DFT results

According to r²SCAN, the 99Ru Mössbauer parameters of Ru4CeSb12 in No. 204 has a Ru Mössbauer isomer shift with respect to ruthenium metal of -0.51 mm/s, a quadrupolar coupling constant at the Ru nucleus of 0.44 mm/s, an electric field gradient Vzz at Ru of 5.72 ×10²¹ V/m² and a Ru quadrupolar asymmetry parameter ηQ of 0.00.
According to r²SCAN, Zn3Cu2Nb in No. 123 has an average volume per atom of 14 Å³ per atom.
At the r²SCAN level, Au3IrNb12 in No. 47 shows a small-sphere absorption in water over the 400–700 nm range of 10 μm²/μm³ and a small-sphere absorption in water over the 700–1350 nm range of 3.1 μm²/μm³.
According to r²SCAN, Rh2NbZr3 in No. 123 has a D(EF) of 0.68 per eV per atom.